Computed values

H_i in a-In-Ga-Mg-O (In:Ga:Mg = 1:1:1) by DD-PBE0 (remark: a learned potential made the glass; not checked against measurements; some of its traps are shallow in r2SCAN, and may ionise in a larger cell) → standard deviation over sites of the energy difference ΔE (hydroxyl adjacent to two trapped electrons minus hydride) at charge -1 0.41 eV